Calculated properties

We ran r2SCAN+rVV10 on K2GeSe3 in P-1, #2 and found that its V/N is 30.7 Å³/atom. When Fe7Ni5 in P4/mmm, #123 is calculated with r2SCAN meta-GGA, the photon-energy span of the hyperbolic band is 0.00 eV, the CIELAB chroma C*ab is 4, the CIE 1976 lightness (L*) is 83, the color coordinate a* is -2, the CIE b* is 4 and the smallest eigenvalue of the plasma frequency tensor is 6.01 eV. We ran HSE06 hybrid DFT on BaAu2S2 in I41/amd and found that its heat of formation is -1.07 eV/atom. We ran r2SCANh on Ag2HgGeTeSe3 in Cm, #8 and found that its heat of formation is -0.25 eV/atom. We ran r2SCAN meta-GGA on the Fe3Ni2 (01-18) surface in R-3m, #166 and found that its surface energy σ is 2.26 J/m². We ran r2SCAN meta-GGA on strontium ferromolybdate in Fm-3m, #225 and found that its ρ_calc is 5.72 g/cm^3, its formation energy with respect to competing phases is -5 meV atom⁻¹, its cohesive energy is 5.68 eV/atom and its total DOS at the Fermi energy is 0.16 per eV per atom. Experimentally, Sr2FeMoO6 (double perovskite, P4/mmm) has a density of 5714 kg/m³, or 5.714 g/cm³. When the HfNb2C3 (110) surface in I4/mmm, #139 is calculated with r2SCAN meta-GGA, the work function is 3.44 eV. When NaYSe2 in R-3m, #166 is calculated with HSE06 hybrid DFT, the calculated energy band gap is 2.71 eV.